Mg2Cd2S3Se (space group Amm2)
functional: PBEsol
transverse speed of sound in a polycrystal: 2.108 km/s
elastic Debye temperature: 243.7 K

HgZnPd10 (space group C2/m)
functional: MACE-MPA-0 (machine-learned potential)
transverse speed of sound in a polycrystal: 1.888 km/s
elastic Debye temperature: 252.6 K

WBaO4 (space group I4_1/amd)
functional: r2SCAN
transverse speed of sound in a polycrystal: 1.559 km/s
elastic Debye temperature: 195.5 K

Ni5Au (space group P4/mmm)
functional: BEEF-vdW
transverse speed of sound in a polycrystal: 2.306 km/s
elastic Debye temperature: 333.0 K